Computed values

Crystal; Space group; System; Method; Remark; Ionization energy (G0W0) [eV]; G0W0 electron affinity of the most stable surface [eV]
BaSrInSbO6; F-43m; (100) surface; band alignment in G0W0 (on r²SCAN's bands); "from the mean of two faces 1.2 eV apart; the crystal distorts in a learned potential"; 6.47; 2.91
MoSb2O6(001) slab; C2/m; -; band alignment in G0W0 (on r²SCAN's bands); the crystal distorts in a learned potential; 7.48; 4.42
Bi2Sn2S5(100) slab; Pnma; -; band alignment in G0W0 (on r²SCAN's bands); -; 5.77; 4.38
BaTe3; P-421m; (100) surface; band alignment in G0W0 (on r²SCAN's bands); -; 6.11; 4.46